First-principles data

Within MS1, Ti2NbIr9 in No. 164 (remark: doubtful: it includes the strain energy of another functional's geometry) is found to have an energy of mixing from TiIr3 and NbIr3 in the Pm-3m structure of -9.531 meV/atom.